DFT results

## Au substituting for Pd in amorphous Pd₇₈Cu₆Si₁₆, site average
r²SCAN results
remark: this method missed its lab check; a learned potential made the glass; some hops end in hardly any well; sites were chosen for an easy hop of the host's atom
ΔQ relative to Pd self-diffusion (ΔEm − Eb, vacancy mechanism, Eb > 0 for attraction): -0.17 eV

## Bi substituting for Pd in amorphous Pd₇₈Cu₆Si₁₆, site average
r²SCAN results
remark: this method missed its lab check; a learned potential made the glass; only 1 site gave a value; sites were chosen for an easy hop of the host's atom
ΔQ relative to Pd self-diffusion (ΔEm − Eb, vacancy mechanism, Eb > 0 for attraction): -0.14 eV